Computed values

## In2CS (R3m), (11-20) facet, 5.7 Å film
LDA results
ionization energy: 4.9 eV